DFT results

[DFT-PBEsol] molybdenum silicide (Mo₃Si₄) [I4/mmm]: electron-phonon resistivity at 300 K = 37.4 uOhm cm